Sc solute at the (11-21)[1-100] STGB in hcp Ru, substituting for Ru, 1.19 solute atoms per nm²
functional: DFT-r2SCAN
d_min(Sc-Ru): 2.58 Å
Bader charge qB of the Sc impurity: 1.49 e
expansion normal to the boundary relative to the clean boundary: 0.03 Å